cubic TaW3 (space group Pm-3m, no. 221), constrained to the TaCo3 lattice by EAM (force field) (remark: without LO-TO splitting) → maximum zone-center phonon frequency (no LO-TO splitting) 322 cm^-1
tetragonal InSn3 (space group I4/mmm, no. 139) by PBE (remark: doubtful: it includes the strain energy of another functional's geometry) → formation energy 0.05 eV per atom
Ta2WRu (space group P4/mmm) by PBE → formation energy -0.28 eV per atom
rock-salt ScSe (space group Fm-3m) by PBEsol → C44 23.89 GPa, VRH Poisson's ratio 0.292, v_L (polycrystal) 5.363 km s⁻¹, polycrystalline shear wave velocity 2.907 km s⁻¹, Debye temperature (elastic) 358.1 K